Ti2Si3Ge (space group C2, monoclinic) by vdW-DF2 (remark: doubtful: it includes the strain energy of another functional's geometry) => energy of mixing from TiSi2 and TiGe2 in the Fddd structure 26.61 meV/atom